Crystal & Theory & CBM spin splitting (G0W0+SOC, r²SCAN starting point) [eV] & QP gap E$_{g}$ (G0W0/r2SCAN, with spin-orbit interaction) [eV] & Onset of unoccupied d states measured from the conduction band bottom (G0W0+SOC, r2SCAN starting point) [eV] \\
\hline
breathing pyrochlore Cr$_{4}$GaLiO$_{8}$ & spin-polarised G₀W₀@r²SCAN (with PBEsol+U's spin-orbit coupling added) & 0.00 & 3.85 & 0.00 \\